Compound, Case, Method, Remark, Result
gas-phase reaction Ta(tBu)Cl4 → TaHCl4 + Me2C=CH2, -, PBE0-D3(BJ), not checked against measurements; the saddle lies below the separated products, "ΔH‡_298K for a single step 87.6 kJ mol⁻¹; Δ‡S (one step, 298 K, 1 bar) -20 J/(mol K)"
gas-phase reaction Si2Cl6 + NH3 → SiCl3(NH2) + SiHCl3, -, ωB97M(2)//PBE0-D3(BJ), not checked against measurements; the barrier from the reactants' complex may be much higher, "ΔH‡ (298 K), one step, relative to separated reactants 131.8 kJ mol⁻¹"
gas-phase conversion of ZrCl4 to Zr(SiH3)Cl3 via silylation by SiH4 with release of HCl, -, PW6B95-D3(BJ)//ωB97X-D3(BJ), not checked against measurements; the saddle lies below the separated products, enthalpy of the singlet transition state relative to the separated reactants at 298 K 189.9 kJ mol⁻¹
the gas-phase reaction IrCp(cod) + NH3 → Ir(NH2)(cod) + CpH, "cod: 1,5-cyclooctadiene", r²SCAN-D4//ωB97M-V, not checked against measurements; the saddle lies below the separated products; the barrier from the reactants' complex may be much higher, "ΔH‡ (298 K), one step, relative to separated reactants 104.9 kJ mol⁻¹"
gas-phase ligand-exchange reaction Si(OCH3)4 + SiH2Cl2 → SiCl(OCH3)3 + SiH2ClOCH3, -, PW6B95-D3(BJ)//ωB97X-D3(BJ), "not checked against measurements; part of the path wasn't followed, so the barrier may be higher", enthalpy of the singlet transition state relative to the separated reactants at 298 K 77.6 kJ mol⁻¹
the gas-phase protolysis Al(CH3)3 + HCOOH → Al(HCOO)(CH3)2 + CH4, -, PBE0-D3(BJ)//ωB97X-D3(BJ), the same calculation in ωB97M-V missed its lab check on activation energies, enthalpy of the singlet transition state relative to the separated reactants at 298 K -84.6 kJ mol⁻¹
the gas-phase reaction Y(MeCp)3 + NH3 → Y(MeCp)2(NH2) + MeCpH, -, ωB97M-V//PBE0-D3(BJ), not checked against measurements; the saddle lies below the separated products; the barrier from the reactants' complex may be much higher, "ΔH‡ (298 K), one step, relative to separated reactants 61.0 kJ mol⁻¹; Gibbs free energy of activation at 298 K and 1 bar (one step, relative to separated reactants) 103 kJ mol⁻¹; Gibbs free energy of activation at 500 K and 1 bar (one step, relative to separated reactants) 132 kJ mol⁻¹; Gibbs free energy of activation at 700 K and 1 bar (one step, relative to separated reactants) 161 kJ mol⁻¹"
gas-phase addition of SiH2Cl2 to WOF4 to form W(SiH2ClO)ClF4, -, PBE0-D3(BJ)//ωB97X-D3(BJ), not checked against measurements, enthalpy of the singlet transition state relative to the separated reactants at 298 K 71.0 kJ mol⁻¹
the gas-phase protolysis Mo(N(CH3)2)4 + HCl → Mo(N(CH3)2)3Cl + HN(CH3)2, -, PBE0-D3(BJ)//ωB97X-D3(BJ), the same calculation in ωB97M-V missed its lab check on activation energies, enthalpy of the singlet transition state relative to the separated reactants at 298 K -7.1 kJ mol⁻¹
gas-phase reaction Zn(OiPr)2 + NH3 → Zn(NH2)(OiPr) + iPrOH, -, CCSD(T)//PBE0-D3(BJ), not checked against measurements; the saddle lies below the separated products; the reactants first form a complex; the barrier from the reactants' complex may be much higher, "ΔH‡ (298 K), one step, relative to separated reactants -7.5 kJ mol⁻¹"
oxidative addition reaction MoI4 + NH3 → MoH(NH2)I4 in the gas phase, -, ωB97M-V//ωB97X-D3(BJ), this method missed its lab check on activation energies, enthalpy of the singlet transition state relative to the separated reactants at 298 K 168.0 kJ mol⁻¹
gas-phase reaction ZnCl(OMe) → ZnHCl + HCHO, -, ωB97M(2)//PBE0-D3(BJ), not checked against measurements, ΔH‡_298K for a single step 159.1 kJ mol⁻¹
gas-phase ligand exchange Ti(N(CH3)2)4 + Si2H6 → TiH(N(CH3)2)3 + CH3N(CH3)SiH2SiH3, -, PW6B95-D3(BJ)//ωB97X-D3(BJ), not checked against measurements; the saddle lies below the separated products, enthalpy of the singlet transition state relative to the separated reactants at 298 K 34.3 kJ mol⁻¹
the gas-phase reaction PH3 + HF → PH2F + H2, -, ωB97M-V//PBE0-D3(BJ), not checked against measurements; the barrier from the reactants' complex may be much higher, "ΔH‡ (298 K), one step, relative to separated reactants 254.8 kJ mol⁻¹; Gibbs free energy of activation at 298 K and 1 bar (one step, relative to separated reactants) 288 kJ mol⁻¹; Gibbs free energy of activation at 500 K and 1 bar (one step, relative to separated reactants) 312 kJ mol⁻¹; Gibbs free energy of activation at 700 K and 1 bar (one step, relative to separated reactants) 336 kJ mol⁻¹"
gas-phase reaction MoO2HCl → MoO2 + HCl, -, ωB97M(2)//PBE0-D3(BJ), not checked against measurements; the saddle lies below the separated products; the products need a change of spin, ΔH‡_298K for a single step 271.8 kJ mol⁻¹
gas-phase reaction CH3NHCH2CH2N(CH3)CH3 → CH3N(CH3)CH2CH2NCH2 + H2, -, optB88-vdW//PBE0-D3(BJ), the same calculation in ωB97M-V missed its lab check on main-group barriers, "activation enthalpy ΔH‡ at 298 K, one step 247.4 kJ mol⁻¹"